## indium phosphide, thin (110)-oriented layer, thickness ≈ 8 Å
HSE06@PBE results
electron affinity: 3.80 eV

## rhombohedral yttrium orthoaluminate (space group R-3c, No. 167), (11-20) face, 7.9-Å-thick slab
LDA results
electron affinity: 2.75 eV